With GGA-PBEsol, we obtain for a supported Sb_6 cluster on a single layer of MoSe2 (putative global minimum, unreacted with the surface) (remark: the same calculation in r2SCAN+rVV10 missed its lab check) an energy gain per atom on clustering of isolated adatoms (positive if clustering is favorable) of 2.33 eV, an adatom detachment energy (one atom, final state an isolated adatom) of 2.84 eV, a binding energy per atom relative to free atoms (positive = bound) of 2.66 eV, an E_4 + E_2 − EN (adsorbed clusters, N the total number of atoms) of 1.47 eV and an E_3 + E_3 − EN (adsorbed clusters, N the total number of atoms) of 2.74 eV. Calculations on 4-atom Zn cluster on the Mo(110) surface (putative global minimum, unreacted with the surface) with r2SCAN+rVV10 (remark: this method missed its lab check) yield an energy gain per atom on clustering of isolated adatoms (positive if clustering is favorable) of 0.20 eV, an adatom detachment energy (one atom, final state an isolated adatom) of 0.30 eV, a formation energy per atom relative to the bulk metal of -0.43 eV, a binding energy per atom relative to free atoms (positive = bound) of 2.11 eV and an E_2 + E_2 − EN (adsorbed clusters, N the total number of atoms) of 0.37 eV. With r2SCAN+rVV10, we obtain for a 4-atom In cluster on TiN(111), with a full layer of NH in the places of the next N (lowest form found, unreacted with the surface) (remark: this method missed its lab check; an idealized termination) an energy gain per atom on clustering of isolated adatoms (positive if clustering is favorable) of -0.24 eV, an adatom detachment energy (one atom, final state an isolated adatom) of -0.35 eV, a binding energy per atom relative to free atoms (positive = bound) of 1.76 eV and an E_2 + E_2 − EN (adsorbed clusters, N the total number of atoms) of -0.49 eV. Calculations on Mn_6 on clean β-Mo2N(001) (putative global minimum, unreacted with the surface) with GGA-PBEsol (remark: the same calculation in r2SCAN+rVV10 missed its lab check; rests on an intact structure that is metastable against reacting with the surface) yield an energy gain per atom on clustering of isolated adatoms (positive if clustering is favorable) of 0.42 eV, an adatom detachment energy (one atom, final state an isolated adatom) of 0.57 eV, a binding energy per atom relative to free atoms (positive = bound) of 3.77 eV, an E_4 + E_2 − EN (adsorbed clusters, N the total number of atoms) of 0.93 eV and an E_3 + E_3 − EN (adsorbed clusters, N the total number of atoms) of 1.05 eV. Calculations on Pd_2 supported on β-Si3N4 (10-10) with 4.5 NH2 per nm² and 4.5 NH per nm² (putative global minimum, unreacted with the surface) with GGA-PBEsol (remark: the same calculation in r2SCAN+rVV10 missed its lab check; may include a change of the surface itself) yield an energy gain per atom on clustering of isolated adatoms (positive if clustering is favorable) of 0.16 eV and an adatom detachment energy (one atom, final state an isolated adatom) of 0.32 eV. Calculations on Au_4 on clean RuAl(110) (putative global minimum, unreacted with the surface) with GGA-PBEsol (remark: the same calculation in r2SCAN+rVV10 missed its lab check; a larger cell may hold a lower, longer shape) yield an energy gain per atom on clustering of isolated adatoms (positive if clustering is favorable) of 0.24 eV, an adatom detachment energy (one atom, final state an isolated adatom) of 0.47 eV, a formation energy per atom relative to the bulk metal of -0.12 eV, a binding energy per atom relative to free atoms (positive = bound) of 3.85 eV and an E_2 + E_2 − EN (adsorbed clusters, N the total number of atoms) of 0.51 eV. Calculations on Ag_6 on hydroxylated monoclinic HfO2(-111), terminal OH density 2.3 nm⁻², bridging OH density 2.3 nm⁻² (putative global minimum, unreacted with the surface) with r2SCAN+rVV10 (remark: this method missed its lab check) yield an energy gain per atom on clustering of isolated adatoms (positive if clustering is favorable) of 1.18 eV, an adatom detachment energy (one atom, final state an isolated adatom) of 1.69 eV, a formation energy per atom relative to the bulk metal of 1.12 eV, a binding energy per atom relative to free atoms (positive = bound) of 2.05 eV, an E_4 + E_2 − EN (adsorbed clusters, N the total number of atoms) of 0.96 eV and an E_3 + E_3 − EN (adsorbed clusters, N the total number of atoms) of 1.78 eV. Calculations on Nb_5 cluster on the clean α-Al2O3(0001) surface (putative global minimum, unreacted with the surface) with rev-vdW-DF2 (remark: the same calculation in r2SCAN+rVV10 missed its lab check) yield an energy gain per atom on clustering of isolated adatoms (positive if clustering is favorable) of 1.97 eV, an adatom detachment energy (one atom, final state an isolated adatom) of 2.73 eV, a formation energy per atom relative to the bulk metal of 1.92 eV and an E_3 + E_2 − EN (adsorbed clusters, N the total number of atoms) of 3.38 eV. With GGA-PBEsol, we obtain for the Pt_4 cluster on the clean wurtzite ZnO(10-10) surface (putative global minimum, unreacted with the surface) (remark: the same calculation in r2SCAN+rVV10 missed its lab check; the intact adatom is only metastable; rests on an intact structure that is metastable against reacting with the surface) an energy gain per atom on clustering of isolated adatoms (positive if clustering is favorable) of 1.35 eV and an adatom detachment energy (one atom, final state an isolated adatom) of 1.77 eV. With r2SCAN+rVV10, we obtain for a supported Mo_2 cluster on (2×1) Si(100) with a non-alternating OH/H termination (one of each per dimer, OH on one side of the row only) (most stable isomer identified, with any surface reaction) (remark: this method missed its lab check; may include a change of the surface itself; an atom lies within the surface; the lowest form lies wholly beneath the top layer; it reacts with the surface, and a lower structure may well be missing) an energy gain per atom on clustering of isolated adatoms (positive if clustering is favorable) of 0.19 eV, a formation energy per atom relative to the bulk metal of 2.17 eV and a binding energy per atom relative to free atoms (positive = bound) of 3.82 eV. With GGA-PBEsol, we obtain for rhenium cluster (n = 6) on a bare WC(0001) substrate with an tungsten-terminated surface (putative global minimum, unreacted with the surface) (remark: the same calculation in r2SCAN+rVV10 missed its lab check) an energy gain per atom on clustering of isolated adatoms (positive if clustering is favorable) of 0.63 eV, an adatom detachment energy (one atom, final state an isolated adatom) of 1.32 eV, a formation energy per atom relative to the bulk metal of 1.09 eV, a binding energy per atom relative to free atoms (positive = bound) of 7.70 eV, an E_4 + E_2 − EN (adsorbed clusters, N the total number of atoms) of 2.14 eV and an E_3 + E_3 − EN (adsorbed clusters, N the total number of atoms) of 2.50 eV. Calculations on 4-atom Zn cluster on the Ir(111) surface (putative global minimum, unreacted with the surface) with RPBE (remark: the same calculation in r2SCAN+rVV10 missed its lab check; a larger cell may hold a lower, longer shape) yield an energy gain per atom on clustering of isolated adatoms (positive if clustering is favorable) of 0.05 eV, an adatom detachment energy (one atom, final state an isolated adatom) of 0.02 eV, a formation energy per atom relative to the bulk metal of -0.49 eV, a binding energy per atom relative to free atoms (positive = bound) of 1.23 eV and an E_2 + E_2 − EN (adsorbed clusters, N the total number of atoms) of 0.24 eV.